Simulation summary

r2SCAN gives a neutral Sn-on-Au antisite (SnAu) in Pd2AuSn4 in R-3m, rhombohedral (simulation box of 28 atoms) a mean radial shift ⟨Δr⟩ of the defect's first neighbours (negative if inward) of 0.081 angstrom and a maximum host-atom displacement of 0.131 angstrom.

r2SCAN predicts that a neutral Al vacancy (VAl) (12-fold site) in TiRhAl5 in P4/mmm, tetragonal (simulation box of 28 atoms) has a mean radial shift ⟨Δr⟩ of the defect's first neighbours (negative if inward) of -0.022 angstrom and a maximum host-atom displacement of 0.099 angstrom.